Computed values

When a neutral missing copper atom (7-fold site) in SrCu3Ge2 (#194) (36-atom supercell, elemental reference states) is calculated with r2SCAN meta-GGA, the formation energy E_f is 0.7 eV.
We ran HSE06 hybrid DFT on a neutral H interstitial in Ca4BiTe2I (I4/mmm) (32-atom cell, from the pure elements) (remark: doubtful: it includes the strain energy of another functional's geometry) and found that its formation energy E_f is 1.5 eV.
When neutral antisite arsenic on the silver sublattice in CaAgAsO4 (#63) (28-atom supercell, elemental reference states) is calculated with r2SCAN meta-GGA, the formation energy E_f is 2.4 eV.
When neutral interstitial oxygen in Cd2Zn5S5Se2 (#160) (42-atom supercell, elemental reference states) is calculated with GGA-PBEsol, the formation energy E_f is 0.3 eV.
We ran GGA-PBEsol on neutral antisite silicon on the gallium sublattice in BaCaGa2Si2 (#194) (36-atom supercell, elemental reference states) and found that its formation energy E_f is 0.3 eV.
We ran LDA+SOC on neutral antisite scandium on the aluminum sublattice in YSc2Al (#123) (32-atom supercell, elemental reference states) and found that its formation energy E_f is 1.7 eV.
When a neutral gold interstitial in SrAuF4 (#140) (24-atom supercell, elemental reference states) is calculated with vdW-DF3-opt1 (remark: doubtful: it includes the strain energy of another functional's geometry), the formation energy E_f is 1.5 eV.
We ran vdW-DF on a neutral missing sulfur atom in HgZn2SSe2 (#8) (36-atom supercell, elemental reference states) (remark: doubtful: it includes the strain energy of another functional's geometry) and found that its formation energy E_f is 2.1 eV.
When a neutral Ge vacancy in AgCuHgGeSe4 (I-4) (32-atom cell, from the pure elements) is calculated with r2SCAN meta-GGA, the formation energy E_f is 2.7 eV.
We ran r2SCAN+SOC on a neutral Ta vacancy in TaCuGaAl (Pmmm) (32-atom cell, from the pure elements) (remark: doubtful: it includes the strain energy of another functional's geometry) and found that its formation energy E_f is 1.0 eV.
We ran r2SCAN+rVV10 on a neutral missing nickel atom (site 2 of 2) in Sc5PdNi4 (#123) (40-atom supercell, elemental reference states) (remark: doubtful: it includes the strain energy of another functional's geometry) and found that its formation energy E_f is 1.4 eV.
When a neutral Cu-on-Zr antisite in ZrTiMoCu (F-43m) (32-atom cell, from the pure elements) is calculated with SevenNet-0 (machine-learned potential), the formation energy E_f is 0.7 eV.
When a neutral germanium interstitial in Y8Ge3PS4 (#166) (32-atom supercell, elemental reference states) is calculated with PET-OMat-S (machine-learned potential), the formation energy E_f is 2.1 eV.
When a neutral Ni vacancy in Mo3Ru2Ni (P-6m2) (54-atom cell, from the pure elements) is calculated with r2SCAN meta-GGA, the formation energy E_f is 1.9 eV.
When a neutral missing tungsten atom (site 1 of 2) in W2TiSi2C5 (#156) (40-atom supercell, elemental reference states) is calculated with HSE06 hybrid DFT (remark: doubtful: it includes the strain energy of another functional's geometry), the formation energy E_f is 2.0 eV.
We ran HSE06 hybrid DFT on neutral interstitial fluorine in Sn2GeSiO8 (#44) (36-atom supercell, elemental reference states) and found that its formation energy E_f is 1.8 eV.
We ran HSE06 hybrid DFT on a neutral missing aluminum atom in AgAlGeS4 (#82) (35-atom supercell, elemental reference states) (remark: doubtful: it includes the strain energy of another functional's geometry) and found that its formation energy E_f is 7.7 eV.
We ran r2SCAN meta-GGA on neutral antisite palladium on the gold sublattice in Pd9Au2Zn (#123) (24-atom supercell, elemental reference states) (remark: doubtful) and found that its formation energy E_f is 0.2 eV.
When a neutral missing magnesium atom (next to 8 Mg and 4 Pt) in Mg5Pt2 (#2) (28-atom simulation cell, Pt-rich chemical potentials) is calculated with r2SCAN meta-GGA, the formation energy E_f is 0.5 eV.
We ran SCAN+rVV10 on a neutral Se vacancy in Pd2AgSe4 (Fd-3m) (56-atom cell, from the pure elements) (remark: doubtful: it includes the strain energy of another functional's geometry) and found that its formation energy E_f is 1.4 eV.
We ran GGA-PBEsol on a neutral missing vanadium atom in HfV2P (#63) (24-atom supercell, elemental reference states) and found that its formation energy E_f is 3.0 eV.
When neutral antisite platinum on the palladium sublattice in PtPdF5 (#15) (28-atom supercell, elemental reference states) is calculated with HSE06 hybrid DFT (remark: doubtful: it includes the strain energy of another functional's geometry), the formation energy E_f is -0.4 eV.
When neutral antisite niobium on the tungsten sublattice (site 3 of 3) in NbW3S5Se3 (#156) (36-atom supercell, elemental reference states) is calculated with r2SCAN+D3(BJ), the formation energy E_f is -0.9 eV.
When neutral antisite vanadium on the manganese sublattice in a sheet of VMn3Te8 (36-atom supercell, elemental reference states) is calculated with r2SCAN meta-GGA, the formation energy E_f is -0.3 eV.